Simulation summary

Calculations on the lanthanum mercury oxide La3HgO2 [Immm] with r²SCAN yield an atomic volume of 23 Å3/atom.

Calculations on the (100) facet of CoSb3 skutterudite with r²SCAN yield a r2SCAN molecular adsorption energy of H2O of -0.55 eV.